{"compound": "melt-quenched amorphous InGaZnO4 (quench rate 3 K/ps)", "system": "Ga atom (bonded to 4 O; 2.64 Å from the defect) at an O vacancy (charge +2; the missing O was bonded to 1 In, 1 Ga and 2 Zn; nearest metals Zn at 2.1 Å, In at 2.2 Å, Zn at 2.3 Å, Ga at 2.6 Å and Ga at 3.6 Å)", "method": "r²SCAN", "remark": "not checked against measurements; a learned potential made the glass; includes a lasting rearrangement of the glass; without the cell's charged background, about 0.2 eV higher per unit of positive charge; with the core hole its sign may differ", "Ga 1s XPS binding energy shift (initial-state approximation) referenced to the mean of all Ga sites in the defect-free film [eV]": 0.88, "initial-state Ga 1s core-level shift (CLS) from the same atom's binding energy in the pristine structure [eV]": 0.23}